DFT results

When CsCl-type PrHg is calculated with DFT (r2SCAN), the ω_p is 4.70 eV, the r.m.s. Fermi speed is 4.78 ×10⁵ m/s, the figure of merit ρ_0λ is 12.9 ×10⁻¹⁶ Ω m² and the transport spin polarization is -18 %.
We ran DFT (r2SCAN) on LaCe3Ac4N8 (space group R-3m) and found that its ω_p is 2.40 eV, its r.m.s. Fermi speed is 2.68 ×10⁵ m/s, its figure of merit ρ_0λ is 34.5 ×10⁻¹⁶ Ω m², its smallest intraband plasma frequency is 2.30 eV, its highest plasma frequency ω_p in any direction is 2.45 eV and its electrical resistivity times electron mean free path (ρ·λ) for transport along the best axis is 32.5 ×10⁻¹⁶ Ω m².